First-principles data

We ran PET-OMAD-S+D3(BJ) (machine-learned potential) on tetragonal CHN (pressure: 2 GPa) and found that its lowest optical phonon at the zone centre (negative if imaginary) is 259.4 cm⁻¹. We ran DFT-PBEsol on Sc2YAlN4 [Cm, #8] and found that its lowest optical phonon at the zone centre (negative if imaginary) is 178.6 cm⁻¹. We ran PET-OMat-S (machine-learned potential) on W2MnPd9 [P4/mmm, #123] and found that its lowest optical phonon at the zone centre (negative if imaginary) is 65.77 cm⁻¹. When LuInSe2 [R-3m] is calculated with SevenNet-0 (machine-learned potential), the lowest optical phonon at the zone centre (negative if imaginary) is 35.00 cm⁻¹. When Ta4Nb5 [P-3m1] is calculated with DFT-r2SCAN, the lowest optical phonon at the zone centre (negative if imaginary) is 55.52 cm⁻¹. When GdBi2O4Cl [P4/mmm] (-2% biaxial strain in the (001) plane) is calculated with MACE-MPA-0 (machine-learned potential), the lowest optical phonon at the zone centre (negative if imaginary) is 57.68 cm⁻¹. When InGaAlSe3 [Cm] is calculated with PET-OMat-S+D3(BJ) (machine-learned potential), the lowest optical phonon at the zone centre (negative if imaginary) is 41.87 cm⁻¹. When AlGa [Cmcm, #63] is calculated with DFT-PBEsol, the lowest optical phonon at the zone centre (negative if imaginary) is -56.60 cm⁻¹. We ran BLYP+D3 on Na2MgSnS4 [I-42m] and found that its lowest optical phonon at the zone centre (negative if imaginary) is 19.98 cm⁻¹. When SrSnHf2O6 [P4/mmm, #123] is calculated with SevenNet-0 (machine-learned potential), the lowest optical phonon at the zone centre (negative if imaginary) is -165.8 cm⁻¹. We ran MACE-MPA-0 (machine-learned potential) on Fe4RhPd2Ni [P4/mmm, #123] and found that its lowest optical phonon at the zone centre (negative if imaginary) is 111.3 cm⁻¹. We ran DFT-PBEsol on cubic perovskite strontium lithium hydride and found that its lowest optical phonon at the zone centre (negative if imaginary) is 297.2 cm⁻¹, its mean electronic relative permittivity is 4.989, its long-wavelength refractive index (mean over directions) is 2.234 and its birefringence (extraordinary less ordinary index) is 0.000.